Calculated properties

We ran DFT (PBEsol) on intermetallic NbMo (Cmmm, orthorhombic) and found that its heat of formation is -0.1 eV atom⁻¹. We ran DFT (PBEsol) on α-TeO₂ (P4₁2₁2, tetragonal) and found that its heat of formation is -1.1 eV atom⁻¹. Measurements on it find a formation enthalpy of -325.5 kJ/mol (298 K). When TaSi₃C₄ (P3m1, trigonal) is calculated with revPBE (remark: doubtful: it includes the strain energy of another functional's geometry), the heat of formation is -0.1 eV atom⁻¹. We ran PET-OMat-S (machine-learned potential) on ε-Fe₃N and found that its heat of formation is -0.1 eV atom⁻¹. We ran DFT (PBE) on Pb3CGe2 (Cm) (remark: doubtful: it includes the strain energy of another functional's geometry) and found that its heat of formation is 0.7 eV atom⁻¹. We ran DFT (PBEsol) on Cd2Zn2STe3 (Pm) and found that its heat of formation is -0.4 eV atom⁻¹. When Au2Ta2P3Cl3 (Amm2) is calculated with MACE-MPA-0 (machine-learned potential), the heat of formation is -0.4 eV atom⁻¹. We ran DFT (PBE) on the iron vanadium arsenide Fe₂VAs₃ (Pm, monoclinic) and found that its heat of formation is -0.3 eV atom⁻¹. When Ga3PBiSb (P3m1) is calculated with DFT (PBE) (remark: doubtful: it includes the strain energy of another functional's geometry), the heat of formation is -0.1 eV atom⁻¹. We ran DFT (LDA) on AsPN2Cl4 (Cm) (remark: doubtful: it includes the strain energy of another functional's geometry) and found that its heat of formation is -0.5 eV atom⁻¹. When the hafnium titanium zirconium sulfide HfTiZr₂S₈ (C2/m, monoclinic) is calculated with DFT (r2SCAN), the heat of formation is -1.7 eV atom⁻¹. When intermetallic Ni₄AgAuSn₂ (R3m, rhombohedral) is calculated with DFT (PBEsol), the heat of formation is 0.0 eV atom⁻¹.